Au4BaSr in Immm by r2SCAN meta-GGA -> unscreened plasma energy of the conduction electrons 4.37 eV, smallest principal Drude plasma energy ħω_p 3.39 eV, position of the lowest plasmon resonance 7.55 eV, localized surface plasmon resonance quality factor −ε1/ε2 at 633 nm 0.00, solar absorptivity of the opaque material 50 %, T_lum (film thickness 10 nm) 39 %
ScFeCo2C in P4/mmm by r2SCAN meta-GGA -> unscreened plasma energy of the conduction electrons 1.55 eV, smallest principal Drude plasma energy ħω_p 1.10 eV, position of the lowest plasmon resonance 11.18 eV, solar absorptivity of the opaque material 48 %, T_lum (film thickness 10 nm) 23 %, hyperbolic bandwidth 0.00 eV
Cu3MgY4 in Pmmm by r2SCAN meta-GGA -> unscreened plasma energy of the conduction electrons 3.64 eV, smallest principal Drude plasma energy ħω_p 3.29 eV, position of the lowest plasmon resonance 11.81 eV, localized surface plasmon resonance quality factor −ε1/ε2 at 633 nm 0.18, solar absorptivity of the opaque material 42 %, T_lum (film thickness 10 nm) 39 %
AgMg8 in I4/mmm by r2SCAN meta-GGA -> unscreened plasma energy of the conduction electrons 7.25 eV, smallest principal Drude plasma energy ħω_p 6.95 eV, position of the lowest plasmon resonance 10.45 eV, localized surface plasmon resonance quality factor −ε1/ε2 at 633 nm 2.8, solar absorptivity of the opaque material 12 %, T_lum (film thickness 10 nm) 23 %
ZrPdCuZn in F-43m by r2SCAN meta-GGA -> unscreened plasma energy of the conduction electrons 4.65 eV, position of the lowest plasmon resonance 13.53 eV, solar absorptivity of the opaque material 43 %, T_lum (film thickness 10 nm) 39 %, interband ε2 averaged over 800–2500 nm 34
Ga2GePd8 in Immm by r2SCAN meta-GGA -> unscreened plasma energy of the conduction electrons 4.76 eV, smallest principal Drude plasma energy ħω_p 4.43 eV, localized surface plasmon resonance quality factor −ε1/ε2 at 633 nm 0.35, solar absorptivity of the opaque material 35 %, T_lum (film thickness 10 nm) 23 %, hyperbolic bandwidth 0.00 eV
Ga4IrLa in Cmcm by r2SCAN meta-GGA -> unscreened plasma energy of the conduction electrons 4.36 eV, smallest principal Drude plasma energy ħω_p 3.02 eV, position of the lowest plasmon resonance 14.31 eV, localized surface plasmon resonance quality factor −ε1/ε2 at 633 nm 0.26, solar absorptivity of the opaque material 37 %, T_lum (film thickness 10 nm) 22 %
Al3MnPd2Ti3 in P-62m by r2SCAN meta-GGA -> unscreened plasma energy of the conduction electrons 2.26 eV, smallest principal Drude plasma energy ħω_p 2.20 eV, position of the lowest plasmon resonance 16.20 eV, solar absorptivity of the opaque material 45 %, T_lum (film thickness 10 nm) 18 %, hyperbolic bandwidth 0.00 eV
TaRu2Be in Fm-3m by r2SCAN meta-GGA -> unscreened plasma energy of the conduction electrons 5.17 eV, position of the lowest plasmon resonance 15.92 eV, solar absorptivity of the opaque material 46 %, T_lum (film thickness 10 nm) 20 %, interband ε2 averaged over 800–2500 nm 16
Sc3Sn2Zr in Cmmm by r2SCAN meta-GGA -> unscreened plasma energy of the conduction electrons 2.63 eV, smallest principal Drude plasma energy ħω_p 1.99 eV, position of the lowest plasmon resonance 14.64 eV, solar absorptivity of the opaque material 48 %, T_lum (film thickness 10 nm) 29 %, hyperbolic bandwidth 0.00 eV
AlAu3Ba2Sn4 in P-4m2 by r2SCAN meta-GGA -> unscreened plasma energy of the conduction electrons 4.21 eV, smallest principal Drude plasma energy ħω_p 2.59 eV, position of the lowest plasmon resonance 11.50 eV, solar absorptivity of the opaque material 42 %, T_lum (film thickness 10 nm) 24 %, hyperbolic bandwidth 0.00 eV
Ir5Mo4V in P4/mmm by r2SCAN meta-GGA -> unscreened plasma energy of the conduction electrons 7.03 eV, smallest principal Drude plasma energy ħω_p 5.74 eV, position of the lowest plasmon resonance 13.18 eV, solar absorptivity of the opaque material 33 %, T_lum (film thickness 10 nm) 10 %, hyperbolic bandwidth 0.00 eV
AuNb4Ta3 in Pmmm by r2SCAN meta-GGA -> unscreened plasma energy of the conduction electrons 5.16 eV, smallest principal Drude plasma energy ħω_p 4.77 eV, position of the lowest plasmon resonance 20.81 eV, localized surface plasmon resonance quality factor −ε1/ε2 at 633 nm 0.36, solar absorptivity of the opaque material 33 %, T_lum (film thickness 10 nm) 21 %
Ca2Ga4NiRh3 in P-4m2 by r2SCAN meta-GGA -> unscreened plasma energy of the conduction electrons 4.12 eV, smallest principal Drude plasma energy ħω_p 3.35 eV, position of the lowest plasmon resonance 13.65 eV, localized surface plasmon resonance quality factor −ε1/ε2 at 633 nm 0.63, solar absorptivity of the opaque material 34 %, T_lum (film thickness 10 nm) 30 %
Cu2LaZn in Pnma by r2SCAN meta-GGA -> unscreened plasma energy of the conduction electrons 3.88 eV, smallest principal Drude plasma energy ħω_p 2.91 eV, position of the lowest plasmon resonance 12.31 eV, localized surface plasmon resonance quality factor −ε1/ε2 at 633 nm 0.21, solar absorptivity of the opaque material 37 %, T_lum (film thickness 10 nm) 24 %
RhScZr4 in C2/m by r2SCAN meta-GGA -> unscreened plasma energy of the conduction electrons 2.70 eV, smallest principal Drude plasma energy ħω_p 2.42 eV, position of the lowest plasmon resonance 9.41 eV, localized surface plasmon resonance quality factor −ε1/ε2 at 633 nm 0.15, solar absorptivity of the opaque material 39 %, T_lum (film thickness 10 nm) 20 %